TiHfCN (space group R3m), shear strain of +1.5% between the [1-100] and [0001] directions
functional: PET-OMAD-S (machine-learned potential)
strain energy: 1.490 meV per atom
shear stress: 2.939 GPa

HgBrI (space group P-4m2)
functional: DFT (LDA)
effective mass of electrons: 0.17 m_0

Cr2Se3O9 (space group P63/m)
functional: PBE+U
magnetic moment per atom: 0.00 μ_B/atom

Sn<sub>2</sub>PbSi (space group R3m), uniaxial strain ∥ [0001]: -1%
functional: DFT-r2SCAN
mean atomic volume: 32.5 Å³/atom